Compound, Symmetry, Theory, Remark, "Energy of mixing ΔE_mix (reference states: K2Li2PbO4 and K2Na2PbO4, both in space group C2/m) [meV per atom]"
K2LiNaO4Pb, Cm, r2SCAN, doubtful: the cell and its end members may not have kept one structure, 55.71